Task: estimate the DFT-PBE result for CsNiCrF6 (space group Imma).
Answer: density 4.21 g/cm³, energy above competing phases -27 meV/atom and cohesive energy 4.28 eV/atom

Q: What does DFT-r2SCAN give for UBeSi (space group No. 194)?
A: The density is 8.67 g/cm³, the cohesive energy is 5.01 eV/atom and the states at Fermi level is 0.44 per eV per atom.

Q: What does DFT-PBE give for Ba2SmIrO6 (space group Fm-3m)?
A: The density is 7.67 g/cm³, the energy above competing phases is -47 meV/atom and the states at Fermi level is 0.30 per eV per atom.

Task: estimate the DFT-r2SCAN result for HfPdSb (space group No. 62).
Answer: density 11.64 g/cm³, energy above competing phases 117 meV/atom, cohesive energy 4.96 eV/atom and states at Fermi level 0.33 per eV per atom

Q: What does DFT-r2SCAN give for Fe3GaAs (space group P-6m2)?
A: The density is 7.42 g/cm³, the energy above competing phases is 119 meV/atom, the cohesive energy is 4.01 eV/atom and the states at Fermi level is 0.50 per eV per atom.

Q: What does DFT-HSE06 give for AcPtP (space group No. 194)?
A: The density is 11.14 g/cm³.

Task: estimate the DFT-r2SCAN result for Mg3NiS4 (space group No. 166).
Answer: density 3.22 g/cm³, energy above competing phases 42 meV/atom and cohesive energy 4.03 eV/atom

Q: What does DFT-r2SCAN give for Tb2Mg3Ru (space group No. 123)?
A: The density is 5.75 g/cm³, the energy above competing phases is -3 meV/atom and the states at Fermi level is 0.42 per eV per atom.

Q: What does DFT-r2SCAN give for rubidium iodide (space group No. 194)?
A: The density is 2.78 g/cm³ and the cohesive energy is 2.66 eV/atom.
Experimentally, RbI (Fm-3m) has a cohesive energy of 125.5 kcal/mol (298 K). Experimentally, RbI (cubic, Fm-3m) has a density of 3.55 g/cm³ (298 K).

Task: estimate the DFT-PBEsol result for Ba4Cu2S3 (space group No. 164).
Answer: density 4.91 g/cm³ and states at Fermi level 0.25 per eV per atom

Q: What does DFT-r2SCAN give for TbPd4Cd3 (space group No. 229)?
A: The density is 10.71 g/cm³, the energy above competing phases is 11 meV/atom and the states at Fermi level is 0.26 per eV per atom.

Q: What does DFT-r2SCAN give for BeCm2TiO6 (space group No. 146)?
A: The density is 8.63 g/cm³, the energy above competing phases is 134 meV/atom and the cohesive energy is 6.59 eV/atom.